When an O atom (bonded to 1 In, 1 Ga and 1 Zn; 3.60 Å from the defect) at an O vacancy holding one H (charge -1; as H on metal; the missing O was bonded to 1 In, 1 Ga and 2 Zn; nearest metals Ga at 1.5 Å, In at 1.9 Å, Zn at 2.2 Å, In at 3.0 Å and In at 3.6 Å) in amorphous mixed oxide of indium, gallium and zinc in the atomic proportions 2:1:2 is calculated with LAK on r2SCAN geometries (remark: such values missed their lab check; a learned potential made the glass; metals trap two of the electrons, and in HSE06 such forms are almost never as stable as charge +1), the quadrupole coupling C_Q of ¹⁷O is 4.45 MHz.
We ran HSE06 on r2SCAN geometries on an extra Cu atom in amorphous ZrO2 (charge +2, mean over cells) (remark: not checked against measurements; a learned potential made the glass) and found that its barrier to migrate 10 Å from its lowest site is 2.84 eV.
We ran r2SCAN on Hf0.5Zr0.5O2:Ge (Pca2₁, Ge on 6.25% of cation sites) ((111) film at -1% biaxial strain, one quasi-random Hf15Zr15Ge2O64 cell, lowest unconstrained path found for polarization reversal in 32 formula units) (remark: not checked against measurements) and found that its switching barrier is 11.0 meV per formula unit.
When the gas-phase dissociation Zr(NH2)2(NMe2)2 → Zr(NH2)2(NMe2) + NMe2 is calculated with PBE0-D3(BJ)//ωB97X-D3(BJ) (remark: not checked against measurements), the bond dissociation energy at 0 K is 3.56 eV.
When aqueous Ge–O bond hydrolysis in the SiGe oxide cluster model Ge(OH)2F-OSiH3 (3 further explicit waters, in pure water, associative path) is calculated with ωB97M-V/C-PCM//B3LYP-D4 (remark: this method missed its lab check), the Gibbs energy of the product complex relative to the separated reactants (25 °C) is 19.4 kJ/mol.
When a surface Ti atom (bonded to 3 O, and to N of the adsorbate; 0.6 Å above the adsorbate-free surface's top heavy atom) beside intact adsorbed NH2 on TiN(111) with a mixed O/OH termination (O:OH = 2:1) filling all sites of the next N layer (coverage 1.08 per nm²) is calculated with r2SCAN ΔSCF on r2SCAN+rVV10 geometries (remark: its lab check passed, but had no case like this; an idealized termination; its calibration, in a metal, may not carry over; at best metastable, as a reacted form is lower; a bond of the surface opens), the core-level Ti 2p3/2 binding energy (from the Fermi level, calibrated to one measured line) is 455.87 eV.
When HfO2:Sn (Pca2₁, Sn on 6.25% of cation sites) ((111) film at +2% biaxial strain, one quasi-random Hf30Sn2O64 cell, single domain, axis 1 the long one and 3 along the polarization as counted from fluorite) is calculated with r2SCAN (remark: not checked against measurements), the piezoelectric constant d33,f of a clamped film (along its normal) is -2.45 pm/V.
When a C atom (bonded to 3 H and N) of intact adsorbed MeNH2 on bare Si(100), with buckled dimers (p(2×2)) (coverage 0.85 per nm²) is calculated with r2SCAN ΔSCF on r2SCAN+rVV10 geometries (remark: not checked against measurements), the core-level C 1s binding-energy shift (relative to C bonded to 3 H and N in gaseous MeNH2) is 0.11 eV, the initial-state part of the C 1s shift (relative to C bonded to 3 H and N in gaseous MeNH2) is 2.29 eV and the final-state (screening) part of the C 1s shift (relative to C bonded to 3 H and N in gaseous MeNH2) is -2.18 eV.
When the reaction cyclo[CH2CH2CH2CH2CH2CH]* → cyclo[CH2CH2CH2CH2CHCH]* + H* on Si-terminated hexagonal MoSi2(10-11) is calculated with rev-vdW-DF2, the C-H distance in the transition state (breaking bond) is 1.80 Å, the magnitude of the transition state's imaginary frequency (rigid slab) is 595 cm-1, the net Bader charge on the adsorbate in the transition state is -0.55 e and the zero-point correction to the forward barrier is -0.22 eV.
We ran r2SCAN on D022 Ni3Ta (space group I4/mmm, tetragonal) (remark: not checked against measurements) and found that its squared Drude plasma energy (along a) is 20.1 eV² and its squared Drude plasma energy (along c) is 16.4 eV².
We ran ωB97M-V//ωB97X-D3(BJ) on an intermediate in the gas-phase formation of CoCl(CO)3 and Al(CH2CHCH2)(CH3)2 from Co(CH2CHCH2)(CO)3 and Al(CH3)2Cl via ligand exchange (singlet, with both the old and the new bonds) (remark: not checked against measurements) and found that its enthalpy at 298 K relative to the separated reactants is 3.2 kJ/mol.
When an O atom (bonded to 1 In and 2 Zn; 3.36 Å from the defect) at an O vacancy (charge 0; the missing O was bonded to 1 In and 2 Zn; nearest metals In at 2.0 Å, Zn at 2.2 Å, Zn at 2.6 Å, Ga at 3.1 Å and Ga at 3.3 Å) in a-InGaZnO4 at a low density of 4.75 g/cm³ is calculated with HSE06 on r2SCAN geometries (remark: such values missed their lab check; a learned potential made the glass; includes a lasting rearrangement of the glass), the quadrupole coupling C_Q of ¹⁷O is 4.34 MHz.